DFT results

1. B6HfTi2 in P6/mmm, on the lattice of HfZr2B6: DFT-PBEsol D(E) averaged from about 0.2 eV below to about 0.2 eV above E_F 0.148 states/eV per atom
2. CrMn2Ta2V in C2/m: r2SCAN+rVV10 (remark: doubtful) D(E) averaged from about 0.2 eV below to about 0.2 eV above E_F 0.803 states/eV per atom, spin polarization near E_F 37.18 %, largest on-site spin moment 2.100 Bohr magnetons
3. GaHfIr in F-43m: LAK D(E) averaged from about 0.2 eV below to about 0.2 eV above E_F 1.464 states/eV per atom, average Fermi velocity 2.471 10⁵ m/s
4. HfSi6W2 in C222: AM05 (remark: doubtful: the average over energy may be far from the value at the Fermi level itself, and can even change the other way) D(E) averaged from about 0.2 eV below to about 0.2 eV above E_F 0.275 states/eV per atom
5. B2 CoGa in Pm-3m, at 9 GPa: DFT (r2SCAN) D(E) averaged from about 0.2 eV below to about 0.2 eV above E_F 0.587 states/eV per atom, average Fermi velocity 2.764 10⁵ m/s, Voigt–Reuss–Hill shear modulus 97.01 GPa, Hill-averaged Young's modulus 256.9 GPa, single-crystal elastic constant C11 311.9 GPa, single-crystal elastic constant C12 208.7 GPa
6. NiTe in Cmcm, on the lattice of PtTe: DFT-PBEsol D(E) averaged from about 0.2 eV below to about 0.2 eV above E_F 0.781 states/eV per atom, average Fermi velocity 3.984 10⁵ m/s, intraband plasma frequency ω_p (isotropic average) 4.411 eV, direction-averaged ρλ 12.56 10⁻¹⁶ Ω m²
7. CuAl3 in P4/nmm: rev-vdW-DF2 D(E) averaged from about 0.2 eV below to about 0.2 eV above E_F 0.337 states/eV per atom
8. AsIn3S2 in Immm, on the lattice of Sc3AsS2: DFT (LDA) D(E) averaged from about 0.2 eV below to about 0.2 eV above E_F 0.250 states/eV per atom
9. GeTe in R-3m: DFT (LDA) D(E) averaged from about 0.2 eV below to about 0.2 eV above E_F 0.087 states/eV per atom
10. C4Ti3W in P-6m2: DFT (r2SCAN) D(E) averaged from about 0.2 eV below to about 0.2 eV above E_F 0.802 states/eV per atom
11. ordered In2S0.5Se1.5Te in R3m, on the lattice of Sb4SSe3Te2: rVV10 D(E) averaged from about 0.2 eV below to about 0.2 eV above E_F 0.285 states/eV per atom
12. Sr2CuZn in Amm2, on the lattice of Sr2IrZn: HISS+SOC D(E) averaged from about 0.2 eV below to about 0.2 eV above E_F 0.566 states/eV per atom, average Fermi velocity 4.892 10⁵ m/s
13. AlGaZn3 in P63mc: r2SCAN+D3(BJ) (remark: doubtful: the k-mesh, or the interpolation on it, may be too coarse) D(E) averaged from about 0.2 eV below to about 0.2 eV above E_F 0.205 states/eV per atom
14. Cu2W in I4/mmm: DFT-PBEsol D(E) averaged from about 0.2 eV below to about 0.2 eV above E_F 0.551 states/eV per atom, average Fermi velocity 5.518 10⁵ m/s
15. AgLi in R-3m: DFT (r2SCAN) D(E) averaged from about 0.2 eV below to about 0.2 eV above E_F 0.311 states/eV per atom, average Fermi velocity 10.84 10⁵ m/s, intraband plasma frequency ω_p (isotropic average) 8.008 eV, ω_p (basal plane) 8.490 eV, Drude plasma frequency for light polarized along c 6.946 eV, direction-averaged ρλ 8.962 10⁻¹⁶ Ω m²
16. ordered Pd4Te0.5S0.5 in P-4, -0.8% biaxial strain in the (001) plane: DFT (r2SCAN) D(E) averaged from about 0.2 eV below to about 0.2 eV above E_F 0.455 states/eV per atom, E_strain 0.816 meV per atom, average in-plane normal stress (+ tensile, − compressive) -0.982 GPa